Calculated properties

- La2NiPt (P21/m): r²SCAN ⟨V_Bader⟩(La) 22.9 Å³, ⟨V_Bader⟩(Ni) 21.7 Å³, ⟨V_Bader⟩(Pt) 28.9 Å³